BaSr2Ti3O9 (P-3m1, trigonal), (0001) biaxial strain, ε∥ = +2.25%, ε⊥ = 0 by PBEsol → strain-induced change in total energy 15.32 meV/atom, mean biaxial stress (tension positive) 8.992 GPa
Hf2Nb3N5 (P-6m2, hexagonal) by PET-OMat-S (machine-learned potential) → formation energy -1.3 eV atom⁻¹
RuRhCo6 (Pmm2) by PBEsol → unit cell dimension a 2.550 Å, unit cell dimension b 7.989 Å, lattice parameter c 4.415 Å, density 10.29 g/cm^3, mean nearest-neighbour (NN) spacing 2.447 Å, shortest Ru–X distance (X in the first shell) 2.534 Å
KTlAl2H8 (Cmmm) by PET-MAD-S 1.6 (machine-learned potential) (remark: without LO-TO splitting) → maximum zone-center phonon frequency (no LO-TO splitting) 1825 cm⁻¹
AlInN2 (Pm, monoclinic) by PBEsol → density 6.730 g/cm^3, mean nearest-neighbour (NN) spacing 2.118 Å, unit cell dimension a 5.367 Å, unit cell dimension b 3.076 Å, lattice parameter c 7.614 Å, β (conventional cell) 90.07 degrees
NbMo (P2/m, monoclinic) by PET-OMat-S (machine-learned potential) → average volume per atom 17 A^3/atom
BaTiO3 (Pm-3m, cubic), constrained to the BaSnO3 lattice by PBE → B0 93 GPa [observed: unstrained BaTiO3 (cubic perovskite, Pm-3m): bulk modulus 200 GPa]
TiVO4 (I-4m2, tetragonal), initial structure: F222 by HSE03 → calculated band gap 0.0 eV